Simulation summary

crystal	symmetry	system	theory	remark	result
Ni3PdPt4Ga4	Cm, #8	-	SOGGA	-	computed band gap E_g 0.00 eV
In3S4	Fd-3m, #227	uniaxially strained by -0.5% along [001]	PET-MAD-S 1.6 (machine-learned potential)	-	total energy per atom referenced to zero strain 0.069 meV/atom; σ_uniaxial (tensile > 0) -0.175 GPa
Ge3Bi2Se6	R3m, #160	-	r²SCAN+rVV10	-	average volume per atom 25.7 Å^3/atom
MnAu6Cd	C2/m	-	PBEsol+DMFT	-	maximum dynamically screened moment of a d shell in the paramagnetic state 3.868 Bohr magnetons; maximum instantaneous local moment of a d shell 3.950 Bohr magnetons
PdNi6Co2In3	P3m1, #156	-	DFT-PBEsol	-	ΔH_f 0.05 eV/atom
PtCu6Al	P-6m2, #187	lattice parameters set to PtCu6In values	DFT-PBEsol	doubtful	density of electronic states g(E) within roughly 0.2 eV on either side of the Fermi level 0.355 states/eV per atom
CdI2-type NiO2	-	uniaxially strained by +1.6% along [1-100]	DFT (LDA)	doubtful: it relaxed to a cell whose proportions differ from the given one's by over 8%	directionally averaged hole effective mass (harmonic mean) 3.148 m₀; total energy per atom referenced to zero strain 2.400 meV/atom; σ_uniaxial (tensile > 0) 5.398 GPa
Tl2CdGeO4	I-4	-	hybrid DFT (HSE06)	doubtful: it relaxed to a cell whose proportions differ from the given one's by over 8%	computed band gap E_g 3.05 eV
YVOSe2	C2/m	no spin	BEEF-vdW	doubtful: it includes the strain energy of another functional's geometry	energy relative to the solution obtained from ferromagnetic initial spins 598.1 meV per V atom
ZnCuAl4O8	F-43m, #216	under 2 GPa pressure	DFT (r2SCAN)	-	lattice constant a 8.053 angstrom; density 4.640 g cm⁻³; mean nearest-neighbour distance 1.910 angstrom; shortest Cu–neighbor distance in the first coordination shell 1.945 angstrom; longest Cu–neighbour distance in the first coordination sphere 1.945 angstrom; dilatation ΔV/V -0.925 %
BiCrCl6	C2, #5	up-up-down spin configuration	hybrid DFT (HSE06)	-	computed band gap E_g 3.36 eV
Ti2Co3Al2	R3m, #160	-	DFT (r2SCAN)	doubtful: two programs disagree under PBEsol	spin polarization around the Fermi energy -8.20 %
Sr3Nb2O8	R-3m, #166	-	hybrid DFT (HSE06)	-	lattice constant a 5.967 angstrom; lattice parameter c 19.99 angstrom; density 4.661 g cm⁻³; mean nearest-neighbour distance 1.978 angstrom
Ta7Ni	Im-3m, #229	-	PET-OMat-S (machine-learned potential)	-	K_0 193 GPa
Ga3Al2P4As	R3m, #160	-	SOGGA11	-	directionally averaged hole effective mass (harmonic mean) 0.238 m₀
TaV2Si6	C222	at 2.5 GPa	DFT-PBEsol	-	computed band gap E_g 0.00 eV